Calculated properties

[DFT (r2SCAN)] hafnium zirconium titanium nitride (HfZrTiN3) (C2/m), +1% biaxial strain in the (001) plane, other dimensions held: near-Fermi-level density of states (DOS, window half-width ≈ 0.4 eV) = 0.313 states/eV per atom, E_strained − E_unstrained = 4.064 meV/atom, ⟨σ_∥⟩ (tension positive) = 6.054 GPa
[PET-OMAD-S (machine-learned potential)] lead silicide (Pb3Si5) (R3m): cell volume per atom = 27 Å3/atom
[DFT (PBE)] Sn6SSe5 (C2/m): cell volume per atom = 27 Å3/atom
[GW (G0W0 from PBE)] ZnTiO2Cl2 (Pmm2), on the lattice of CdTiO2Cl2: computed band gap E_g = 4.4 eV
[DFT (r2SCAN)] L12 NbRh3 (remark: doubtful: it includes the strain energy of another functional's geometry): ΔH_f = -0.6 eV/atom
[WC] L12 lanthanum tristannide: near-Fermi-level density of states (DOS, window half-width ≈ 0.4 eV) = 0.556 states/eV per atom
[HSE06@PBE] Sn3GeO8 (Immm): computed band gap E_g = 2.3 eV
[SevenNet-l3i5+D3(BJ) (machine-learned potential)] paraelectric LN: energy per atom referenced to the R-3 structure = 4.61 meV/atom
[DFT (PBEsol)] Fe-Co-Ni compound Fe2CoNi (P2/m), +2% uniaxial strain along [010]: computed band gap E_g = 0.0 eV
[DFT (PBE)] WMoSe3Te (P3m1): computed band gap E_g = 0.6 eV
[MS2] AuGaSTe (Aem2): near-Fermi-level density of states (DOS, window half-width ≈ 0.4 eV) = 0.117 states/eV per atom
[DFT (PBE)] CoC2N2S2, two-dimensional structure: vacuum work function = 4.4 eV
[PBE+D3(BJ)+SOC] CsI (Fm-3m), -3% biaxial strain in the (001) plane: effective mass of electrons = 0.32 m_0 [measured: unstrained CsI (CsCl type, Pm-3m): electron mass = 0.42 m_e (band mass, not polaron mass)]
[PET-OMat-S (machine-learned potential)] vanadium hafnium tantalum silicide (VHfTa2Si2) (Amm2), at 6 GPa: cell volume per atom = 16 Å3/atom
[DFT (PBE)] aluminum gallium nitride (AlGaN2) (R-3m): bulk modulus B_0 = 231 GPa
[DFT (PBEsol)] GeTiO4 (Cmmm): softest optical mode frequency at q = 0 (negative if unstable) = 111.0 cm⁻¹